Simulation summary

amorphous Si3N4 with 4.3 NH2 and 4.3 NH per nm², reaction N-H* + MoO2Cl2 → N-MoO2Cl* + HCl at a full inhibitor layer of 1,2-ethanedithiol (bound by ethanedithiol + NH2* → C2H5S2* + NH3; 3.4 per nm²), less one molecule per cell,, 1.16 nm² cell, gas at 10 Pa by transition-state theory on optB88-vdW//r²SCAN+rVV10 (remark: not checked against measurements; an unconfirmed saddle; its edge-sharing tetrahedra may be unusually reactive; one patch of a glass that a learned potential made; the reference layer relaxed to a lower form; the slab has a lower form; with estimated vibrations) → log10[k(400 °C)/s⁻¹] for the adsorbed precursor state reacting 5.7
CsCl-type RuSi by DFT (PBEsol) → a 2.910 Å [expt.: a = 2.9 Å (α, CsCl type)]
Si dangling bond with threefold C back-bonding near the nitrided SiO2/4H-SiC interfaces on the polar c-plane faces, 0.7 Å into the 4H-SiC from interface 1, the Si face, (0001), of 4H-SiC against nitrided SiO2, total charge 0, reaction: Si• + HF → Si-F + H by r2SCAN meta-GGA (remark: one path at one site in one model; the reactants have a lower arrangement; the products have a lower arrangement; not checked against measurements) → energy change of the reaction (products minus reactants) -0.11 eV
the reaction Rh(acac)3(g) + 24 O3(g) → Rh(s) + 15 CO2(g) + 21/2 H2(g) + 24 O2(g), acac: acetylacetonate by r²SCAN+rVV10//rev-vdW-DF2 (remark: this method missed its lab check, putting depositions too far uphill) → ΔE_elec of reaction -86.70 eV, ΔG_rxn (200 °C, each gas at 1 bar) -104.17 eV, ΔG_rxn (300 °C, each gas at 1 bar) -107.47 eV, ΔG_rxn (400 °C, each gas at 1 bar) -110.73 eV
a-InGaZnO4 (cooling rate 3 K/ps), O atom (bonded to 1 In, 1 Ga and 1 Zn; 3.64 Å from the defect) at an O vacancy (charge +2; the missing O was bonded to 2 In, 1 Ga and 1 Zn; nearest metals In at 2.4 Å, In at 2.5 Å, Zn at 2.5 Å, Ga at 2.9 Å and Ga at 3.4 Å) by r2SCAN meta-GGA (remark: not checked against measurements; a learned potential made the glass; without the cell's charged background, about 0.2 eV higher per unit of positive charge; with the core hole its sign may differ) → ΔEB(O 1s, initial state) with respect to the pristine-film O average -0.36 eV, defect-induced initial-state shift in the O 1s binding energy of the same atom 0.02 eV
Zn-doped polar orthorhombic Hf0.5Zr0.5O2 (Pca2₁) with Zn on 3.12% of cation sites and charge-compensating vacancies on 1.56% of O sites, (111) film at 0% biaxial strain, one quasi-random Zr16Hf15ZnO63 cell by r²SCAN+rVV10 → ECN of O 3.4, d_mean(O), bond length 2.134 Å
3C polytype of SiC (F-43m) with phosphorus substituting for 3.7% of the silicon at a dopant density of 1.8×10²¹ cm⁻³, periodic array of neutral dopants, at the undoped r2SCAN lattice, no spin-orbit coupling by HSE06 on r²SCAN geometries (remark: not checked against measurements) → doping-induced valence band edge shift (aligned at the host cores) -0.055 eV, valence-band-edge spectral weight after doping 98 %, P contribution to the valence band maximum 0.8 %, dopant-induced CB edge shift (host-core reference) -0.133 eV, conduction-band-edge spectral weight after doping 99 %, P contribution to the conduction band minimum 5.4 %
subsurface interstitial Si under the Al/Ni-terminated NiAl(110) surface, 1.4 Si atoms/nm², most stable site 2.15 to 4.3 Å deep by rev-vdW-DF2 (remark: metastable, as a structure with a displaced host atom lies over 1 eV lower) → ν_min(Si) (lowest of 3 modes, fixed host) 304 cm⁻¹, frequency ν of the second stiffest of the three localized Si modes with the host held fixed 342 cm⁻¹, frozen-host frequency of the hardest of the three vibrational modes of the silicon atom 492 cm⁻¹